First-principles data

We ran DD-r2SCAN on copper replacing gallium (CuGa) in β-Ga2O3 [C2/m] (6-fold O-coordinated Ga site, mean distance 2.00 Å, total magnetic moment 2 μB for q = 0 and 1 μB for q = -1) (remark: the host also self-traps holes; such barriers missed their lab check, and real ones can be far lower) and found that its classical hole-capture energy barrier from the crossing of the configuration-coordinate curves, initial charge -1 is 0.79 eV and its Marcus-theory energy barrier to hole capture, initial charge -1 is 0.59 eV.
When palladium replacing hafnium (PdHf) in baddeleyite-type HfO2 (μ_tot(q = -1) = 1 μB, μ_tot(q = -2) = 0 μB, q = -2 in a metastable atomic configuration) is calculated with r²SCAN (remark: a lower electronic state was found; the host also self-traps holes; from an extrapolated curve; such barriers missed their lab check, and real ones can be far lower), the classical hole-capture energy barrier from the crossing of the configuration-coordinate curves, initial charge -2 is 1.01 eV.
We ran DD-r2SCAN on a native carbon interstitial (C_i) in 4H-SiC (overall spin moment 1 μB when the defect charge is -1, 0 μB when it is -2) (remark: such barriers missed their lab check, and real ones can be far lower) and found that its classical e⁻ capture barrier (CCD curve crossing, q_initial = -1) is 0.01 eV and its non-radiative electron-capture barrier by Marcus theory, starting from charge state -1 is 0.01 eV.
We ran HSE06 on manganese replacing gallium (MnGa) in monoclinic InGaZnO4 [P2/m] (ordered-cation model, N↑ − N↓ equivalent to 2 μB at q = +2 and 3 μB at q = +1) (remark: such barriers missed their lab check, and real ones can be far lower) and found that its classical e⁻ capture barrier (CCD curve crossing, q_initial = +2) is 0.37 eV and its classical hole-capture energy barrier from the crossing of the configuration-coordinate curves, initial charge +1 is 0.18 eV.
We ran DD-r2SCAN on tungsten replacing gallium (WGa) in wurtzite GaN (overall spin moment 1 μB when the defect charge is +2, 2 μB when it is +1) (remark: such barriers missed their lab check, and real ones can be far lower) and found that its classical e⁻ capture barrier (CCD curve crossing, q_initial = +2) is 0.44 eV, its non-radiative electron-capture barrier by Marcus theory, starting from charge state +2 is 0.39 eV and its Marcus-theory energy barrier to hole capture, initial charge +1 is 0.73 eV.
When a native oxygen interstitial (O_i) in bixbyite In2O3 (overall spin moment 1 μB when the defect charge is -1, 0 μB when it is -2) is calculated with HSE06 (remark: one charge is never the lowest (negative U); such barriers missed their lab check, and real ones can be far lower), the classical e⁻ capture barrier (CCD curve crossing, q_initial = -1) is 0.12 eV and the non-radiative electron-capture barrier by Marcus theory, starting from charge state -1 is 0.10 eV.
When tin replacing silicon (SnSi) in beta-Si3N4 (overall spin moment 0 μB when the defect charge is 0, 1 μB when it is -1) is calculated with DD-r2SCAN (remark: one charge is never the lowest (negative U); such barriers missed their lab check, and real ones can be far lower), the classical e⁻ capture barrier (CCD curve crossing, q_initial = 0) is 0.00 eV and the non-radiative electron-capture barrier by Marcus theory, starting from charge state 0 is 0.02 eV.
When chromium replacing silicon (CrSi) in zinc-blende Si0.5Ge0.5 (ordered alloy, total magnetic moment 2 μB for q = 0 and 3 μB for q = -1) is calculated with HSE06 (remark: may be a broken-symmetry spin state; from an extrapolated curve; such barriers missed their lab check, and real ones can be far lower), the classical e⁻ capture barrier (CCD curve crossing, q_initial = 0) is 0.26 eV and the classical hole-capture energy barrier from the crossing of the configuration-coordinate curves, initial charge -1 is 0.45 eV.
We ran DD-r2SCAN on the bismuth–vacancy pair (E center) (BiSi–VSi) in diamond cubic Si [Fd-3m] (overall spin moment 1 μB when the defect charge is 0, 2 μB when it is -1) (remark: the spin is unsure; may be a broken-symmetry spin state; such barriers missed their lab check, and real ones can be far lower) and found that its classical e⁻ capture barrier (CCD curve crossing, q_initial = 0) is 0.33 eV, its non-radiative electron-capture barrier by Marcus theory, starting from charge state 0 is 0.14 eV and its Marcus-theory energy barrier to hole capture, initial charge -1 is 1.09 eV.
When an oxygen divacancy (VO–VO) in wurtzite ZnO (overall spin moment 0 μB when the defect charge is +2, 1 μB when it is +1) is calculated with HSE06 (remark: one charge is never the lowest (negative U); from an extrapolated curve; such barriers missed their lab check, and real ones can be far lower), the classical e⁻ capture barrier (CCD curve crossing, q_initial = +2) is 0.07 eV, the non-radiative electron-capture barrier by Marcus theory, starting from charge state +2 is 0.08 eV and the Marcus-theory energy barrier to hole capture, initial charge +1 is 0.22 eV.
We ran HSE06 on interstitial Ir in α-Al2O3 [R-3c] (net spin 1 μB at charge +2 and 0 μB at charge +1) (remark: from an extrapolated curve; such barriers missed their lab check, and real ones can be far lower) and found that its classical hole-capture energy barrier from the crossing of the configuration-coordinate curves, initial charge +1 is 1.30 eV.
When boron replacing silicon (BSi) in alpha-quartz SiO2 [P3_221] (μ_tot(q = +1) = 2 μB, μ_tot(q = 0) = 1 μB, q = 0 in a metastable atomic configuration) is calculated with HSE06 (remark: the same atoms are lower as another defect; the carrier changes its orbital on the way; from an extrapolated curve; such barriers missed their lab check, and real ones can be far lower), the classical hole-capture energy barrier from the crossing of the configuration-coordinate curves, initial charge 0 is 0.10 eV and the Marcus-theory energy barrier to hole capture, initial charge 0 is 0.11 eV.
We ran HSE06 on rhenium replacing zirconium (ReZr) in monoclinic ZrO2 [P2_1/c] (overall spin moment 3 μB when the defect charge is 0, 2 μB when it is -1) (remark: such barriers missed their lab check, and real ones can be far lower) and found that its classical e⁻ capture barrier (CCD curve crossing, q_initial = 0) is 0.00 eV and its non-radiative electron-capture barrier by Marcus theory, starting from charge state 0 is 0.00 eV.
We ran HISS on gold replacing indium (AuIn) in cubic InP [F-43m] (overall spin moment 1 μB when the defect charge is -1, 0 μB when it is -2) (remark: from an extrapolated curve; such barriers missed their lab check, and real ones can be far lower) and found that its classical hole-capture energy barrier from the crossing of the configuration-coordinate curves, initial charge -2 is 1.16 eV.
We ran r²SCAN on a defect pair of beryllium replacing aluminum and a vacant aluminum site (BeAl–VAl) in 2H-AlN (overall spin moment 0 μB when the defect charge is 0, 1 μB when it is -1) (remark: the spin is unsure; may be a broken-symmetry spin state; such barriers missed their lab check, and real ones can be far lower) and found that its classical hole-capture energy barrier from the crossing of the configuration-coordinate curves, initial charge -1 is 0.11 eV and its Marcus-theory energy barrier to hole capture, initial charge -1 is 0.11 eV.